According to DFT (PBEsol), rhombohedral RuNiSi4 [R-3m] (P = 4.5 GPa) has a cell volume per atom of 14 Å3/atom.